Crystal & Symmetry & Theory & Remark & Formation energy from the elements [eV per atom] \\
\hline
AgRu7 & Fm-3m & revTPSS & doubtful: it includes the strain energy of another functional's geometry & 0.37 \\
Hg3S2Se & R3m & r²SCAN & - & -0.23 \\
Fe2Co2Al & R-3m & PET-OMat-S (machine-learned potential) & - & -0.24 \\
Fe3SnS2 & P63/mmc & r²SCAN+rVV10 & - & 0.00 \\
SnGe13Si2 & P3m1 & PET-OMAD-S (machine-learned potential) & - & 0.03 \\
NiAg6 & R-3m & r²SCAN & - & 0.16 \\
Ca3LaS4 & Cmmm & r²SCAN-L & doubtful: it includes the strain energy of another functional's geometry & -2.34 \\
LuGeTeO6 & P312 & GGA-PBEsol & - & -1.97 \\
MgGeTeO6 & P312 & RPA@r²SCAN & - & -1.86 \\
Sr12Ag2AlIn & Cmmm & GGA-PBEsol & - & -0.12 \\
RbNa2Au3BiAs & R3m & GGA-PBEsol & - & -0.35 \\
MgBe4SSe4 & R3m & GGA-PBEsol & - & -0.86 \\
Ta3Nb2CN4 & P3m1 & HSE & - & -1.10 \\
Al6N2P3As & Cm & GGA-PBEsol & - & -0.65 \\
CsRbNiF5 & Imm2 & HSE & - & -2.46 \\
Ba2Fe2O5 & P4/mmm & r²SCAN & not the ground state & -2.23 \\
MnFe3Te4 & P-42m & DFT-LDA & - & 0.13 \\
Ti3Nb3Ir2 & Pmm2 & r²SCAN & - & -0.58 \\
In3AlSb4 & R-3m & GGA-PBEsol & - & 0.01 \\
H2Hg2O3 & P-3m1 & DFT-LDA & doubtful: it includes the strain energy of another functional's geometry & -0.69 \\
SnGaBr5 & Immm & r²SCAN & - & -0.82 \\
Cu2Ag & I4/mmm & vdW-DF2 & doubtful: it includes the strain energy of another functional's geometry & 0.17 \\
CrTe5 & Cmcm & rVV10 & - & 0.10 \\
W3SiC & Cmcm & r²SCAN & doubtful: it includes the strain energy of another functional's geometry & 0.02 \\
Co2Pt2PdMn2Ni & C2/m & N12 & doubtful: it includes the strain energy of another functional's geometry & -0.06 \\
Nb3GeO6 & P6322 & r²SCAN & - & -2.29 \\
HgZn3S3Te & P3m1 & PET-MAD-S 1.6+D3(BJ) (machine-learned potential) & - & -0.67 \\
Ta6W5Al & Immm & MACE-MPA-0 (machine-learned potential) & - & -0.11 \\
RuAlCo & Pmm2 & r²SCAN & not the ground state & -0.33 \\
Cd4N3 & I4/mmm & SevenNet-l3i5 (machine-learned potential) & - & 0.74 \\
Pb2Hg2ZnTe5 & I-4m2 & r²SCAN & - & -0.25 \\
Lu2ZnNi2 & Immm & BLYP & doubtful: it includes the strain energy of another functional's geometry & -0.52 \\